Computed values

| Formula | System | Theory | Remark | Fluorine-tin distance in the transition-state geometry, for the bond that forms [Å] | Carbon-oxygen distance in the transition-state geometry, for the bond that forms [Å] | Interatomic C-F distance in the activated complex (bond cleaved by the reaction) [Å] | ν_imag of the transition state (lower bound) [cm-1] |
|---|---|---|---|---|---|---|---|
| bare (110) surface of rutile SnO2 | ligand transfer O* + COF2 → O-COF* + F*, which hands F to a top Sn atom (originally bonded to 5 O), 1.29 nm² supercell | r²SCAN+rVV10 | sensitive to the slab's thickness; the saddle covers only a later part of the step | 2.53 | 1.36 | 1.68 | 295 |